Simulation summary

Within rev-vdW-DF2, Al(Me-amd)(C2H5) adsorbed on Al/Cu-terminated θ-CuAl2(101) (Me-amd: N,N'-dimethylacetamidinate) is found to have a longest C-N bond length within the adsorbate of 1.48 Å.
Zr(CH3NCH2)(N(CH3)2) adsorbed on Al-terminated D023-ZrAl3(110) was studied in rev-vdW-DF2, where its longest C-N bond length within the adsorbate equals 1.47 Å.